Simulation summary

ScMgAgIn (space group F-43m) by r2SCAN -> average Bader charge of Sc 1.44 e, average Bader charge of Mg 1.54 e, average Bader charge of Ag -1.42 e, average Bader charge of In -1.56 e
Zr4NbZn3 (space group P4/mmm) by r2SCAN -> average Bader charge of Zr 0.99 e, average Bader charge of Nb -0.75 e, average Bader charge of Zn -1.07 e
Nd2O3 (neodymia) (space group P-3m1) by r2SCAN -> average Bader charge of Nd 2.15 e, average Bader charge of O -1.43 e
Ba2Pd (space group P63mc) by r2SCAN+rVV10 -> average Bader charge of Ba 0.81 e, average Bader charge of Pd -1.62 e